Calculated properties

When Bi impurity at a Σ19 [1-10](331) symmetric tilt GB in fcc Cu (solute on the Cu site 1.8 Å away from the interface plane, boundary area of 1.11 nm² per solute atom) is calculated with DFT-r2SCAN (remark: this method missed its lab check), the segregation energy ΔE_seg from a bulk Cu substitutional site (negative if bound) is -0.56 eV.